Simulation summary

Fe<sub>2</sub>K<sub>2</sub>Na<sub>4</sub>O<sub>5</sub> [P4<sub>2</sub>/mnm] / r2SCAN+U / electron density of states mass: 0.67 m_e / effective density of conduction states at 300 K: 1.4e+19 per cm³ / distance to the next conduction band of its spin: 1.11 eV / hole mass: 8.7 m_e / hole density of states mass: 12 m_e / effective density of valence states at 300 K: 1e+21 per cm³
Fe<sub>5</sub>Ni<sub>4</sub> [I4/mmm] / DFT (r2SCAN) / permittivity at 633 nm (ε1): -7.8 / permittivity at 633 nm (ε2): 22
O<sub>8</sub>Si<sub>2</sub>Sr<sub>3</sub>V [P-3m1] / r2SCAN+U shifted to the HSE06 gap / onset of direct absorption at 1 per μm: 4.59 eV / theoretical onset above band gap: 1.06 eV / onset of direct absorption at 10 per μm: 7.32 eV / direct absorption at 589 nm: 0.00 per μm / efficiency of an ideal solar cell 0.5 μm thick by direct absorption: 0.0 %
BiSeY<sub>2</sub> [R-3m] / r2SCAN+rVV10 / permittivity at 633 nm (ε1): 5.2 / permittivity at 633 nm (ε2): 7.0